First-principles data

Within HSE06 + SOC, electrons in the conduction band of silver metasilicate (P212121) is found to have a thermoelectric power (TEP) at 300 K with doping of 1e+18 per cubic centimetre of -400 μV/K, a thermoelectric power (TEP) at 300 K with doping of 1e+19 per cubic centimetre of -209 μV/K and a thermoelectric power (TEP) at 300 K with doping of 1e+20 per cubic centimetre of -66 μV/K.
Within r2SCAN + SOC, electrons in the conduction band of Mg2CdZnS4 (magnesium cadmium zinc sulfide) (I-42m) is found to have a thermoelectric power (TEP) at 300 K with doping of 1e+18 per cubic centimetre of -310 μV/K, a thermoelectric power (TEP) at 300 K with doping of 1e+19 per cubic centimetre of -133 μV/K and a thermoelectric power (TEP) at 300 K with doping of 1e+20 per cubic centimetre of -36 μV/K.
Within HSE06 + SOC, electrons in HgZnTe2 (Pmn21) is found to have a thermoelectric power (TEP) at 300 K with doping of 1e+18 per cubic centimetre of -157 μV/K and a thermoelectric power (TEP) at 300 K with doping of 1e+19 per cubic centimetre of -49 μV/K.
Within r2SCAN + SOC, electrons in the conduction band of PdIn6Ga2O8 (palladium indium gallium oxide) (Fm-3m) is found to have a thermoelectric power (TEP) at 300 K with doping of 1e+18 per cubic centimetre of -276 μV/K, a thermoelectric power (TEP) at 300 K with doping of 1e+19 per cubic centimetre of -109 μV/K and a thermoelectric power (TEP) at 300 K with doping of 1e+20 per cubic centimetre of -30 μV/K.
Within HSE06 + SOC, holes in Cs2TlBiF6 (Fm-3m) is found to have a thermoelectric power (TEP) at 300 K with doping of 1e+18 per cubic centimetre of 367 μV/K, a thermoelectric power (TEP) at 300 K with doping of 1e+19 per cubic centimetre of 180 μV/K and a thermoelectric power (TEP) at 300 K with doping of 1e+20 per cubic centimetre of 54 μV/K.
Within r2SCAN + SOC, electrons in the conduction band of Br6TeTl2 (P4/mnc) is found to have a thermoelectric power (TEP) at 300 K with doping of 1e+18 per cubic centimetre of -498 μV/K, a thermoelectric power (TEP) at 300 K with doping of 1e+19 per cubic centimetre of -304 μV/K, a thermoelectric power (TEP) at 300 K with doping of 1e+20 per cubic centimetre of -137 μV/K and a thermoelectric power (TEP) at 300 K with doping of 1e+21 per cubic centimetre of -50 μV/K.
Within HSE06 + SOC, holes in AgHg2AlTe4 (silver mercury aluminum telluride) (I-42m) is found to have a thermoelectric power (TEP) at 300 K with doping of 1e+18 per cubic centimetre of 470 μV/K, a thermoelectric power (TEP) at 300 K with doping of 1e+19 per cubic centimetre of 275 μV/K, a thermoelectric power (TEP) at 300 K with doping of 1e+20 per cubic centimetre of 108 μV/K and a thermoelectric power (TEP) at 300 K with doping of 1e+21 per cubic centimetre of 32 μV/K.
Within r2SCAN + SOC, holes in Ba4Hf3O10 (I4/mmm) is found to have a thermoelectric power (TEP) at 300 K with doping of 1e+18 per cubic centimetre of 783 μV/K, a thermoelectric power (TEP) at 300 K with doping of 1e+19 per cubic centimetre of 584 μV/K, a thermoelectric power (TEP) at 300 K with doping of 1e+20 per cubic centimetre of 386 μV/K and a thermoelectric power (TEP) at 300 K with doping of 1e+21 per cubic centimetre of 189 μV/K.